{"formula": "dipalladium silicide", "sg": "P6̄2m, no. 189", "case": "cadmium impurity atoms dissolved, chemical potentials bounded by the elemental phases or spontaneous vacancy formation, competing compounds not considered", "xc": "PBEsol on r2SCAN geometries", "remark": "the same calculation in r2SCAN missed its lab check", "equilibrium activation energy Q for diffusion via Pd vacancies in the Pd-rich limit, measured from its lowest-energy site [eV]": 4.94, "equilibrium Ea for Pd-vacancy-assisted diffusion from the ground-state site, Si-rich [eV]": 1.87}